DFT results

[DFT (PBEsol)] GaSb (space group F-43m), in tension along [100], other stresses relaxed (remark: not checked against measurements): engineering tensile strain at the peak stress = 25 %
[RPBE] SiC (space group P63mc), wurtzite structure, in tension along [0001], other stresses relaxed (remark: not checked against measurements): engineering tensile strain at the peak stress = 15 %